Calculated properties

## CaPdP2O7 (Imma)
DFT (r2SCAN) results
Ca RMS displacement per axis at 298 K: 0.096 Å
Pd RMS displacement per axis at 298 K: 0.076 Å
P RMS displacement per axis at 298 K: 0.080 Å
O RMS displacement per axis at 298 K: 0.100 Å

## Sc2Se3 (P21/m), at T = 300 K
r²SCAN+rVV10 results
median speed of heat-carrying phonons along the lowest-κ direction: 1.6 km s⁻¹
median lifetime of the phonons responsible for heat conduction along the hardest heat-flow direction: 29 ps

## RhO(SO4) (C2/c)
DFT (r2SCAN) results
remark: has imaginary modes; may be too low, without LO-TO splitting
highest phonon frequency ω_max: 1147 cm-1

## Zn2FeRh3O8 (R-3m), at 600 K
r²SCAN+U results
lattice thermal conductivity: 14 W/m-K
isotopically pure lattice thermal conductivity: 14 W/m-K
lattice thermal conductivity including grain-boundary scattering (100 nm grains): 8.1 W/m-K
lattice component of thermal diffusivity: 4.0 mm²/s
CV: 3.50 MJ/(m³ K)
heat-capacity-weighted phonon–phonon linewidth in per cent of frequency: 1.7